Computed values

We ran RPBE on N diffusion along the Cu(111)/Ti-terminated TiN(111) coincidence interface (4:3 supercell match, relative rotation 30°, with the strain (-2.4% and -2.4%) applied to TiN) (remark: the same calculation in r2SCAN missed its lab check; an idealized interface) and found that its activation enthalpy of diffusion in the [-101] direction, including any defect formation enthalpy is 0.70 eV, its activation enthalpy of diffusion in the [1-21] direction, including any defect formation enthalpy is 0.70 eV, its minimum activation energy over directions, referenced to bulk diffusion is -0.16 eV and its lowest grain-boundary diffusion activation energy relative to bulk, including the segregation energy is -3.06 eV.

When Mg diffusion along the coincidence interface between Cu (111) and the N-terminated (0001) face of WC-type TaN (4:3 supercell match, relative rotation 30°, with the strain (-0.6% and -0.6%) applied to TaN) is calculated with PBEsol (remark: the same calculation in r2SCAN missed its lab check; an idealized interface), the activation enthalpy of diffusion in the [-101] direction, including any defect formation enthalpy is 0.99 eV, the activation enthalpy of diffusion in the [1-21] direction, including any defect formation enthalpy is 0.99 eV, the minimum activation energy over directions, referenced to bulk diffusion is -0.89 eV and the lowest grain-boundary diffusion activation energy relative to bulk, including the segregation energy is -1.97 eV.

When P diffusion along the [1-210] symmetric tilt boundary with a (10-11) boundary plane in hcp Ru is calculated with PBEsol (remark: the same calculation in r2SCAN missed its lab check), the activation enthalpy of diffusion in the [1-210] direction, including any defect formation enthalpy is 3.61 eV, the activation enthalpy of diffusion in the [10-1-2] direction, including any defect formation enthalpy is 4.43 eV, the minimum activation energy over directions, referenced to bulk diffusion is -0.35 eV and the lowest grain-boundary diffusion activation energy relative to bulk, including the segregation energy is -1.48 eV.

When Cu diffusion along the coincidence interface of Rh(111) with β-Si<sub>3</sub>N<sub>4</sub>(0001) (25:3 supercell match, relative rotation 30°, with the strain (2% and 2%) applied to Si<sub>3</sub>N<sub>4</sub>) is calculated with PBEsol (remark: the same calculation in r2SCAN missed its lab check; an idealized interface), the activation enthalpy of diffusion in the [-101] direction, including any defect formation enthalpy is 2.97 eV, the activation enthalpy of diffusion in the [1-21] direction, including any defect formation enthalpy is 2.97 eV, the minimum activation energy over directions, referenced to bulk diffusion is -0.81 eV and the lowest grain-boundary diffusion activation energy relative to bulk, including the segregation energy is -1.39 eV.

When Al diffusion along the Σ19 (331)[1-10] symmetric tilt grain boundary in fcc Cu is calculated with PBEsol (remark: the same calculation in r2SCAN missed its lab check), the activation enthalpy of diffusion in the [1-10] direction, including any defect formation enthalpy is 1.32 eV, the activation enthalpy of diffusion in the [11-6] direction, including any defect formation enthalpy is 1.35 eV, the minimum activation energy over directions, referenced to bulk diffusion is -0.66 eV and the lowest grain-boundary diffusion activation energy relative to bulk, including the segregation energy is -0.80 eV.

When Ag self-diffusion in bulk fcc Ag is calculated with PBEsol (remark: the same calculation in r2SCAN missed its lab check), the activation energy for diffusion (including any defect formation energy) is 1.72 eV.

When H diffusion along the coincidence interface of Ir(111) with β-Si<sub>3</sub>N<sub>4</sub>(0001) (25:3 supercell match, relative rotation 30°, with the strain (3.2% and 3.2%) applied to Si<sub>3</sub>N<sub>4</sub>) is calculated with RPBE (remark: the same calculation in r2SCAN missed its lab check; an idealized interface; some host atoms leave their sites in the lowest form), the activation enthalpy of diffusion in the [-101] direction, including any defect formation enthalpy is 1.26 eV, the activation enthalpy of diffusion in the [1-21] direction, including any defect formation enthalpy is 1.26 eV, the minimum activation energy over directions, referenced to bulk diffusion is 0.95 eV and the lowest grain-boundary diffusion activation energy relative to bulk, including the segregation energy is -0.94 eV.

We ran RPBE on Ru diffusion along the Σ5 (310)[001] symmetric tilt grain boundary in fcc Ir (remark: the same calculation in r2SCAN missed its lab check) and found that its activation enthalpy of diffusion in the [001] direction, including any defect formation enthalpy is 2.18 eV and its activation enthalpy of diffusion in the [1-30] direction, including any defect formation enthalpy is 2.14 eV.

We ran r²SCAN on W diffusion along the Σ5 (001) twist grain boundary in bcc Mo (remark: this method missed its lab check) and found that its activation enthalpy of diffusion in the [310] direction, including any defect formation enthalpy is 2.60 eV, its activation enthalpy of diffusion in the [-130] direction, including any defect formation enthalpy is 2.60 eV, its minimum activation energy over directions, referenced to bulk diffusion is -2.12 eV and its lowest grain-boundary diffusion activation energy relative to bulk, including the segregation energy is -2.09 eV.

We ran RPBE+D4 on C diffusion along the coincidence interface of Ru(0001) with two sheets of graphene (matched at 13:16 surface cells, rotated by 13.9°, graphene strained by -1% and -1%) (remark: the same calculation in r2SCAN missed its lab check; an idealized interface; its electronic state is unsure; its dispersion energy is unsure) and found that its activation enthalpy of diffusion in the [2-1-10] direction, including any defect formation enthalpy is 1.05 eV, its activation enthalpy of diffusion in the [01-10] direction, including any defect formation enthalpy is 1.05 eV, its minimum activation energy over directions, referenced to bulk diffusion is -0.45 eV and its lowest grain-boundary diffusion activation energy relative to bulk, including the segregation energy is -0.86 eV.

We ran PBEsol on lateral Ta transport along the coincidence interface of the (111) face of Rh with the Si-terminated (111) face of 3C-SiC (4:3 supercell match, relative rotation 30°, with the strain (0.7% and 0.7%) applied to SiC) (remark: the same calculation in r2SCAN missed its lab check; an idealized interface) and found that its activation enthalpy of diffusion in the [-101] direction, including any defect formation enthalpy is 3.62 eV, its activation enthalpy of diffusion in the [1-21] direction, including any defect formation enthalpy is 3.62 eV, its minimum activation energy over directions, referenced to bulk diffusion is -0.44 eV and its lowest grain-boundary diffusion activation energy relative to bulk, including the segregation energy is -0.56 eV.

When C diffusion along the coincidence interface of Rh(111) with bcc Ta(110) (6:5 surface unit cells, twist angle 19.5°, in-plane strain in Ta of -0.4% and -2.4%) is calculated with r²SCAN (remark: this method missed its lab check; an idealized interface; metastable, as the host can rebuild around the defect; the defect probably lies lower away from the interface), the activation enthalpy of diffusion in the [-101] direction, including any defect formation enthalpy is 0.90 eV, the activation enthalpy of diffusion in the [1-21] direction, including any defect formation enthalpy is 0.90 eV, the minimum activation energy over directions, referenced to bulk diffusion is -0.71 eV and the lowest grain-boundary diffusion activation energy relative to bulk, including the segregation energy is -1.67 eV.

When P diffusion along the Σ7 (321)[-111] symmetric tilt grain boundary in fcc Rh is calculated with RPBE (remark: the same calculation in r2SCAN missed its lab check), the activation enthalpy of diffusion in the [-111] direction, including any defect formation enthalpy is 1.61 eV, the activation enthalpy of diffusion in the [1-45] direction, including any defect formation enthalpy is 1.84 eV, the minimum activation energy over directions, referenced to bulk diffusion is -0.28 eV and the lowest grain-boundary diffusion activation energy relative to bulk, including the segregation energy is -1.94 eV.

When Si self-diffusion along the Σ7 (321)[-111] symmetric tilt grain boundary in diamond-cubic Si (defect charge 0) is calculated with DD-PBE0 (remark: not checked against measurements), the activation enthalpy of diffusion in the [-111] direction, including any defect formation enthalpy is 2.86 eV and the activation enthalpy of diffusion in the [1-45] direction, including any defect formation enthalpy is 3.01 eV.

When Cl diffusion along the coincidence interface of Mo(110) with Ru(0001) (matched at 15:16 surface cells, rotated by 24.7°, Ru strained by 3% and 0.9%) is calculated with PBEsol (remark: the same calculation in r2SCAN missed its lab check; an idealized interface), the activation enthalpy of diffusion in the [-111] direction, including any defect formation enthalpy is 3.03 eV, the activation enthalpy of diffusion in the [1-12] direction, including any defect formation enthalpy is 3.03 eV, the minimum activation energy over directions, referenced to bulk diffusion is -0.13 eV and the lowest grain-boundary diffusion activation energy relative to bulk, including the segregation energy is -1.31 eV.

We ran r²SCAN on H diffusion along the [1-100] symmetric tilt boundary with a (11-21) boundary plane in hcp Ti (remark: this method missed its lab check) and found that its activation enthalpy of diffusion in the [1-100] direction, including any defect formation enthalpy is 0.31 eV, its activation enthalpy of diffusion in the [11-2-6] direction, including any defect formation enthalpy is 0.32 eV, its minimum activation energy over directions, referenced to bulk diffusion is -0.24 eV and its lowest grain-boundary diffusion activation energy relative to bulk, including the segregation energy is -0.20 eV.

When Al diffusion along the coincidence interface of Cu(111) with Ru(0001) (matched at 13:12 surface cells, rotated by 16.1°, Ru strained by -2.7% and -2.7%) is calculated with PBEsol (remark: the same calculation in r2SCAN missed its lab check; an idealized interface), the activation enthalpy of diffusion in the [-101] direction, including any defect formation enthalpy is 1.71 eV, the activation enthalpy of diffusion in the [1-21] direction, including any defect formation enthalpy is 1.71 eV, the minimum activation energy over directions, referenced to bulk diffusion is -0.27 eV and the lowest grain-boundary diffusion activation energy relative to bulk, including the segregation energy is -0.61 eV.

When O diffusion along the Ru(0001)/N-terminated TiN(111) coincidence interface (16:13 supercell match, relative rotation 13.9°, with the strain (0.3% and 0.3%) applied to TiN) is calculated with RPBE (remark: the same calculation in r2SCAN missed its lab check; an idealized interface; some host atoms leave their sites in the lowest form), the activation enthalpy of diffusion in the [2-1-10] direction, including any defect formation enthalpy is 2.83 eV, the activation enthalpy of diffusion in the [01-10] direction, including any defect formation enthalpy is 2.83 eV, the minimum activation energy over directions, referenced to bulk diffusion is 1.84 eV and the lowest grain-boundary diffusion activation energy relative to bulk, including the segregation energy is -0.19 eV.

When volume diffusion of Si in BCC W is calculated with PBEsol (remark: the same calculation in r2SCAN missed its lab check), the activation energy for diffusion (including any defect formation energy) is 4.98 eV.

We ran PBEsol on W diffusion along the coincidence interface of Ru(0001) with Al-terminated α-Al2O3(0001) (3:1 supercell match, relative rotation 30°, with the strain (-1.6% and -1.6%) applied to Al<sub>2</sub>O<sub>3</sub>) (remark: the same calculation in r2SCAN missed its lab check; an idealized interface; not relaxed in its magnetic state; the cell's two interfaces act on each other across the thin layer) and found that its activation enthalpy of diffusion in the [2-1-10] direction, including any defect formation enthalpy is 3.40 eV and its activation enthalpy of diffusion in the [01-10] direction, including any defect formation enthalpy is 3.40 eV.

We ran r²SCAN on intergranular diffusion of O along the Σ9 (114)[1-10] symmetric tilt boundary in bcc Nb (remark: this method missed its lab check) and found that its activation enthalpy of diffusion in the [1-10] direction, including any defect formation enthalpy is 1.08 eV, its activation enthalpy of diffusion in the [22-1] direction, including any defect formation enthalpy is 1.17 eV, its minimum activation energy over directions, referenced to bulk diffusion is -0.02 eV and its lowest grain-boundary diffusion activation energy relative to bulk, including the segregation energy is 0.11 eV.

When Cu diffusion along the coincidence interface of Ru(0001) with Ta-terminated WC-type TaN(0001) (matched at 16:13 surface cells, rotated by 13.9°, TaN strained by 2.2% and 2.2%) is calculated with PBEsol (remark: the same calculation in r2SCAN missed its lab check; an idealized interface; metastable, as the host can rebuild around the defect), the activation enthalpy of diffusion in the [2-1-10] direction, including any defect formation enthalpy is 4.10 eV, the activation enthalpy of diffusion in the [01-10] direction, including any defect formation enthalpy is 4.10 eV, the minimum activation energy over directions, referenced to bulk diffusion is -0.92 eV and the lowest grain-boundary diffusion activation energy relative to bulk, including the segregation energy is -1.67 eV.

We ran RPBE on volume diffusion of O in BCC Ta (remark: the same calculation in r2SCAN missed its lab check) and found that its activation energy for diffusion (including any defect formation energy) is 0.89 eV.

We ran PBEsol on Si diffusion along the W(110)/N-terminated TiN(111) coincidence interface (14:13 supercell match, relative rotation 0.8°, with the strain (0.8% and -2.2%) applied to TiN) (remark: the same calculation in r2SCAN missed its lab check; an idealized interface) and found that its activation enthalpy of diffusion in the [-111] direction, including any defect formation enthalpy is 3.92 eV, its activation enthalpy of diffusion in the [1-12] direction, including any defect formation enthalpy is 3.92 eV, its minimum activation energy over directions, referenced to bulk diffusion is -1.07 eV and its lowest grain-boundary diffusion activation energy relative to bulk, including the segregation energy is -1.45 eV.